DFT results

[HISS] tetragonal K₂CaCdBi₂ (space group P4̄m2, No. 115): mean atomic volume = 36.7 Å^3/atom
[r²SCAN+SOC] antiperovskite La₃InO: mean atomic volume = 26.3 Å^3/atom
[DFT (LDA)] orthorhombic CuZnAs (space group Cmcm, No. 63): mean atomic volume = 15.3 Å^3/atom
[PET-OMat-S (machine-learned potential)] HgInAsSe (space group Cm): mean atomic volume = 30.3 Å^3/atom